Computed values

DFT (r2SCAN) gives Au₃Hf₂Mg (No. 123) (remark: without LO-TO splitting) a top zone-centre optical mode of 234 cm⁻¹.

DFT (r2SCAN) gives Cs2CdTe2 (Ibam) (on the lattice of Fr2CdTe2) (remark: without LO-TO splitting) a top zone-centre optical mode of 146 cm⁻¹.

SevenNet-l3i5 (machine-learned potential) predicts that In₂Ag₂SeS₃ (No. 5) (under biaxial strain of +0.5% in the (001) plane) (remark: without LO-TO splitting) has a top zone-centre optical mode of 287 cm⁻¹.

hybrid DFT (HSE06) gives BaNi2P2 (I4/mmm) (remark: doubtful: it relaxed to a cell whose proportions differ from the given one's by over 8%; without LO-TO splitting) a top zone-centre optical mode of 338 cm⁻¹.

HSE03 gives InSr₃O (No. 221) (remark: without LO-TO splitting) a top zone-centre optical mode of 218 cm⁻¹.

hybrid DFT (HSE06) predicts that LaLi4In (Cmmm) (remark: without LO-TO splitting) has a top zone-centre optical mode of 401 cm⁻¹.

PET-OMat-S (machine-learned potential) gives W2IrPt (Pmm2) (remark: without LO-TO splitting) a top zone-centre optical mode of 184 cm⁻¹.

PET-OMAD-S (machine-learned potential) gives Au₂ScHgSi₂ (No. 187) (remark: without LO-TO splitting) a top zone-centre optical mode of 323 cm⁻¹.

DFT-PBEsol gives AuInSb₂ (No. 156) (remark: without LO-TO splitting) a top zone-centre optical mode of 172 cm⁻¹.

DFT (r2SCAN) predicts that MgPb₃GeTe₅ (No. 160) (constrained to the Pb₃MgSnTe₅ lattice) (remark: without LO-TO splitting) has a top zone-centre optical mode of 195 cm⁻¹.

r2SCAN+rVV10 gives GeS (No. 156) (under biaxial strain of +1% in the (0001) plane) (remark: without LO-TO splitting) a top zone-centre optical mode of 370 cm⁻¹.

PET-OMat-S (machine-learned potential) predicts that NiB (P63/mmc) (remark: without LO-TO splitting) has a top zone-centre optical mode of 1107 cm⁻¹.